DFT results

Task: estimate the CCSD(T)//ωB97X-D3(BJ) result for the gas-phase dissociation GaF3(C2H4) → GaF3 + C2H4 (remark: not checked against measurements).
Answer: bond cleavage energy at 0 K 0.68 eV

Q: What does r2SCAN-D4//ωB97X-D3(BJ) give for the dissociation of CHClI2 into CHClI and I in the gas phase (remark: not checked against measurements)?
A: The bond cleavage energy at 0 K is 1.69 eV.

Q: What does r2SCAN-D4//ωB97X-D3(BJ) give for the gas-phase dissociation SiMe3(NEtMe) → SiMe2(NEtMe) + CH3 (remark: not checked against measurements)?
A: The bond cleavage energy at 0 K is 3.52 eV.

Task: estimate the CCSD(T)//ωB97X-D3(BJ) result for the gas-phase dissociation ZnCl2(PH3) → ZnCl2 + PH3 (remark: not checked against measurements).
Answer: bond cleavage energy at 0 K 0.39 eV

Task: estimate the B2GP-PLYP-D3(BJ)//ωB97X-D3(BJ) result for the gas-phase dissociation Mo(NtBu)2F2 → Mo(NtBu)F2 + NtBu (remark: not checked against measurements).
Answer: bond cleavage energy at 0 K 5.18 eV

Task: estimate the B2GP-PLYP-D3(BJ)//ωB97X-D3(BJ) result for the gas-phase dissociation Ru(dmpd) → Ru + dmpd (dmpd: 2,4-dimethylpentadienyl) (remark: not checked against measurements; an atom's spin-orbit lowering may be too small; spin-contaminated).
Answer: bond cleavage energy at 0 K 3.36 eV

Task: estimate the B2GP-PLYP-D3(BJ)//ωB97X-D3(BJ) result for the dissociation of MoF4(OH) into MoF3(OH) and F in the gas phase (remark: not checked against measurements).
Answer: bond cleavage energy at 0 K 4.33 eV

Task: estimate the CCSD(T)//ωB97X-D3(BJ) result for the gas-phase dissociation EtC≡CEt → CH3CH2CCCH2CH2 + H (parent molecule: 3-hexyne) (remark: not checked against measurements).
Answer: bond cleavage energy at 0 K 4.33 eV

Q: What does PBE0-D3(BJ)//ωB97X-D3(BJ) give for the loss of CO from MnCl(CO)2 to give MnCl(CO) in the gas phase (remark: not checked against measurements)?
A: The bond cleavage energy at 0 K is 0.73 eV.

Q: What does PBE0-D3(BJ)//ωB97X-D3(BJ) give for the gas-phase dissociation TeOCl2 → TeCl2 + O (remark: not checked against measurements)?
A: The bond cleavage energy at 0 K is 3.62 eV.

Q: What does B2GP-PLYP-D3(BJ)//ωB97X-D3(BJ) give for the gas-phase dissociation HNEtMe → CH2NHMe + CH3 (parent molecule: ethylmethylamine) (remark: not checked against measurements)?
A: The bond cleavage energy at 0 K is 3.34 eV.

Q: What does ωB97M-V//ωB97X-D3(BJ) give for the gas-phase dissociation Bi(OtBu)3 → Bi(OtBu)2 + OtBu (remark: not checked against measurements)?
A: The bond cleavage energy at 0 K is 2.84 eV.

Q: What does B2GP-PLYP-D3(BJ)//ωB97X-D3(BJ) give for the gas-phase dissociation TeO2Cl2 → TeOCl2 + O (remark: not checked against measurements)?
A: The bond cleavage energy at 0 K is 1.92 eV.

Task: estimate the PBE0-D3(BJ)//ωB97X-D3(BJ) result for the gas-phase dissociation MePO3H2 → PO(OH)2 + CH3 (parent molecule: methylphosphonic acid) (remark: not checked against measurements).
Answer: bond cleavage energy at 0 K 3.86 eV

Task: estimate the CCSD(T)//ωB97X-D3(BJ) result for the gas-phase dissociation MeNHNH2 → CH3NHNH + H (parent molecule: methylhydrazine) (remark: not checked against measurements).
Answer: bond cleavage energy at 0 K 3.43 eV

Q: What does CCSD(T)//ωB97X-D3(BJ) give for the dissociation of GeO2 into GeO and O in the gas phase (remark: not checked against measurements)?
A: The bond cleavage energy at 0 K is 2.97 eV.

Task: estimate the ωB97M-V//ωB97X-D3(BJ) result for the gas-phase dissociation HfEtCl2 → HfEtCl + Cl (remark: not checked against measurements; the spin-orbit correction may lower a closed shell slightly too much).
Answer: bond cleavage energy at 0 K 5.14 eV

Task: estimate the r2SCAN-D4//ωB97X-D3(BJ) result for the dissociation of HOF into OH and F in the gas phase (remark: not checked against measurements).
Answer: bond cleavage energy at 0 K 2.00 eV

Task: estimate the B2GP-PLYP-D3(BJ)//ωB97X-D3(BJ) result for the gas-phase dissociation AlH2(vinyl) → AlH2 + C2H3 (remark: not checked against measurements).
Answer: bond cleavage energy at 0 K 3.88 eV

Q: What does r2SCAN-D4//ωB97X-D3(BJ) give for the gas-phase dissociation Si(iPr)Cl3 → Si(iPr)Cl2 + Cl (remark: not checked against measurements)?
A: The bond cleavage energy at 0 K is 4.68 eV.

Task: estimate the B2GP-PLYP-D3(BJ)//ωB97X-D3(BJ) result for the gas-phase dissociation Hthd → (CH3)3CC(O)CHC(OH)C(CH2)(CH3)2 + H (parent molecule: 2,2,6,6-tetramethyl-3,5-heptanedione (enol)) (remark: not checked against measurements).
Answer: bond cleavage energy at 0 K 4.25 eV

Task: estimate the PBE0-D3(BJ)//ωB97X-D3(BJ) result for the gas-phase dissociation GeH3(NEtMe) → GeH2(NEtMe) + H (remark: not checked against measurements).
Answer: bond cleavage energy at 0 K 3.19 eV

Q: What does B2GP-PLYP-D3(BJ)//ωB97X-D3(BJ) give for the gas-phase dissociation Zr(MeCp)2(OMe) → Zr(MeCp)(OMe) + MeCp (remark: not checked against measurements)?
A: The bond cleavage energy at 0 K is 4.59 eV.

Task: estimate the r2SCAN-D4//ωB97X-D3(BJ) result for the loss of SiH3 from Si2H5 to give SiH2 in the gas phase (remark: not checked against measurements).
Answer: bond cleavage energy at 0 K 2.65 eV

Task: estimate the PBE0-D3(BJ)//ωB97X-D3(BJ) result for the gas-phase dissociation GeH2FCl → GeHFCl + H (remark: not checked against measurements).
Answer: bond cleavage energy at 0 K 3.33 eV

Task: estimate the PBE0-D3(BJ)//ωB97X-D3(BJ) result for the dissociation of RuH2 into RuH and H in the gas phase (remark: not checked against measurements).
Answer: bond cleavage energy at 0 K 2.51 eV

Q: What does B2GP-PLYP-D3(BJ)//ωB97X-D3(BJ) give for the gas-phase dissociation SiCl3(OiPr) → SiCl2(OiPr) + Cl (remark: not checked against measurements)?
A: The bond cleavage energy at 0 K is 4.75 eV.

Task: estimate the r2SCAN-D4//ωB97X-D3(BJ) result for the gas-phase dissociation Mo(iPr)Cl5 → Mo(iPr)Cl4 + Cl (remark: not checked against measurements).
Answer: bond cleavage energy at 0 K 1.73 eV

Task: estimate the PBE0-D3(BJ)//ωB97X-D3(BJ) result for the gas-phase dissociation HNEtMe → CH3NHCHCH3 + H (parent molecule: ethylmethylamine) (remark: not checked against measurements).
Answer: bond cleavage energy at 0 K 3.65 eV

Task: estimate the ωB97M-V//ωB97X-D3(BJ) result for the gas-phase dissociation MoOCl(OEt) → MoO(OEt) + Cl (remark: not checked against measurements).
Answer: bond cleavage energy at 0 K 4.36 eV

Q: What does PBE0-D3(BJ)//ωB97X-D3(BJ) give for the dissociation of TiClBr3 into TiClBr2 and Br in the gas phase (remark: not checked against measurements)?
A: The bond cleavage energy at 0 K is 3.15 eV.

Task: estimate the B2GP-PLYP-D3(BJ)//ωB97X-D3(BJ) result for the gas-phase dissociation Ge(OH)(dmap) → Ge(OH) + dmap (dmap: 1-dimethylamino-2-propoxo) (remark: not checked against measurements).
Answer: bond cleavage energy at 0 K 4.66 eV